DFT results

Calculations on the transition state on the gas-phase abstraction pathway from WOCl4 + H to WOCl3 + HCl (S = 1/2 pathway) with ωB97X-D3(BJ) yield a distance between the W and Cl atoms of the bond being broken of 2.28 Å, a W–Cl Mayer BO (bond being broken) of 1.07, a forming H–Cl bond length of 2.28 Å and a Mayer bond order (MBO) of the H–Cl bond being formed of 0.07.
With optB88-vdW//r2SCAN+rVV10, we obtain for the reaction MoO2Cl2 → MoO2Cl* + Cl* at a full inhibitor layer of 1-hexyne (bound by BuCCH → C6H9* + ½ H2; 5.9 per nm²) on clean Mo(110) surface (supercell area of 1.54 nm²) (remark: not checked against measurements; the inhibitors move aside, over an unknown barrier; the top may be a constrained point on the way into the layer) a transition-state energy referenced to the reactants at infinite separation of 1.73 eV.
Calculations on F occupying the oxygen site in a-Ga2O3 (at an O site with original Ga–O bond lengths of 1.82, 1.84 and 1.89 Å) with DD-PBE0 (remark: a learned potential made the glass; not checked against measurements; one site in one model; the ion has left its site, so it's more like an interstitial near a neutral vacancy) yield a (+/−) charge transition level below the CBM of 0.52 eV.
With r²SCAN, we obtain for a Zn atom (bonded to 5 O; 3.07 Å from the defect) at interstitial H (charge -1; as a hydroxyl; nearest metals Zn at 2.4 Å, Ga at 2.5 Å, Zn at 2.5 Å, Zn at 2.5 Å and Ga at 3.0 Å) in amorphous Ga-Zn oxide (Ga:Zn = 1:2) (remark: such values missed their lab check; a learned potential made the glass; metals trap two of the electrons, and in HSE06 such forms are almost never as stable as charge +1) an electric quadrupole interaction constant C_Q(⁶⁷Zn) of 10.5 MHz and an asymmetry parameter of the nuclear quadrupole interaction of 0.77.